DFT results

- Ge2TeSe (R3m, #160), Bi_Te (site 2 of 2), on 1 of 8 sublattice sites: DFT-PBEsol cell parameter a 4.024 Å, lattice constant c 40.74 Å, average bond length at the dopant site (6 nearest neighbors) 2.919 Å, atomic volume change ΔΩ/Ω0 -0.553 %
- marcasite-type CrSb2(010) surface, film 3.4 angstroms in thickness: DFT-PBE (remark: not the ground state) mean distance to the closest neighbouring atom 2.822 Å, film thickness measured between the outermost atomic centers 2.016 Å, minimum nearest-neighbour distance 2.822 Å